Computed values

According to r²SCAN, KVO₂(SeO₄)·H₂O [P2₁/c] has a zz component of the K electric-field-gradient tensor in its principal axis system of -1.04 ×10²¹ V/m², a potassium electric field gradient (EFG) asymmetry parameter of 0.66, a modulus of the potassium nuclear quadrupole coupling e²Qq/h of 1.51 MHz, a highest zero-field quadrupole resonance frequency of the K nuclei of 0.809 MHz, a zz component of the V electric-field-gradient tensor in its principal axis system of -8.28 ×10²¹ V/m² and a vanadium electric field gradient (EFG) asymmetry parameter of 0.86.

At the r²SCAN level, HfTaNi₄ [Imma] shows a zz component of the Hf electric-field-gradient tensor in its principal axis system of 8.02 ×10²¹ V/m², a hafnium electric field gradient (EFG) asymmetry parameter of 0.58, a modulus of the hafnium nuclear quadrupole coupling e²Qq/h of 653 MHz, a highest zero-field quadrupole resonance frequency of the Hf nuclei of 135 MHz, a zz component of the Ta electric-field-gradient tensor in its principal axis system of -4.20 ×10²¹ V/m² and a tantalum electric field gradient (EFG) asymmetry parameter of 0.49.

According to r²SCAN, Nb₆GaGe [Pm-3] has a zz component of the Nb electric-field-gradient tensor in its principal axis system of 10.4 ×10²¹ V/m², a niobium electric field gradient (EFG) asymmetry parameter of 0.01, a modulus of the niobium nuclear quadrupole coupling e²Qq/h of 80.6 MHz, a highest zero-field quadrupole resonance frequency of the Nb nuclei of 13.4 MHz, a zz component of the Ga electric-field-gradient tensor in its principal axis system of 0.00 ×10²¹ V/m² and a zz component of the Ge electric-field-gradient tensor in its principal axis system of 0.00 ×10²¹ V/m².

At the r²SCAN level, SrCa3Sn4O12 [Pm] shows a zz component of the Sr electric-field-gradient tensor in its principal axis system of -5.07 ×10²¹ V/m², a strontium electric field gradient (EFG) asymmetry parameter of 0.44, a modulus of the strontium nuclear quadrupole coupling e²Qq/h of 37.4 MHz and a highest zero-field quadrupole resonance frequency of the Sr nuclei of 6.13 MHz.

At the r²SCAN level, K₂CeTe₃O₁₂ [R-3m] shows a zz component of the K electric-field-gradient tensor in its principal axis system of 0.21 ×10²¹ V/m², a potassium electric field gradient (EFG) asymmetry parameter of 0.00, a modulus of the potassium nuclear quadrupole coupling e²Qq/h of 0.299 MHz, a highest zero-field quadrupole resonance frequency of the K nuclei of 0.150 MHz, a zz component of the Ce electric-field-gradient tensor in its principal axis system of -19.7 ×10²¹ V/m² and a cerium electric field gradient (EFG) asymmetry parameter of 0.00.

At the r²SCAN level, Sc₂CoGeSi [C2/m] shows a zz component of the Co electric-field-gradient tensor in its principal axis system of 4.35 ×10²¹ V/m², a cobalt electric field gradient (EFG) asymmetry parameter of 0.50, a modulus of the cobalt nuclear quadrupole coupling e²Qq/h of 44.2 MHz, a highest zero-field quadrupole resonance frequency of the Co nuclei of 9.22 MHz, a zz component of the Ge electric-field-gradient tensor in its principal axis system of 9.82 ×10²¹ V/m² and a germanium electric field gradient (EFG) asymmetry parameter of 0.19.

According to r²SCAN, Sr6Ca2Mg [P42/mnm] has a zz component of the Mg electric-field-gradient tensor in its principal axis system of 0.45 ×10²¹ V/m², a magnesium electric field gradient (EFG) asymmetry parameter of 0.86, a modulus of the magnesium nuclear quadrupole coupling e²Qq/h of 2.14 MHz and a highest zero-field quadrupole resonance frequency of the Mg nuclei of 0.580 MHz.

At the r²SCAN level, Ru₂TiAl [P4/mmm] shows a zz component of the Ru electric-field-gradient tensor in its principal axis system of -5.03 ×10²¹ V/m², a ruthenium electric field gradient (EFG) asymmetry parameter of 0.26, a modulus of the ruthenium nuclear quadrupole coupling e²Qq/h of 56.0 MHz, a highest zero-field quadrupole resonance frequency of the Ru nuclei of 16.6 MHz, a zz component of the Ti electric-field-gradient tensor in its principal axis system of -0.02 ×10²¹ V/m² and a zz component of the Al electric-field-gradient tensor in its principal axis system of 0.78 ×10²¹ V/m².